Within HSE06 with spin-orbit coupling, WC-type ZrTe is found to have a k-space distance between the Weyl points nearest E$_F$ (HSE06) of 0.00 Å⁻¹ and a log10 of the conduction electron concentration in cm⁻³ at 300 K (HSE06) of 20.1.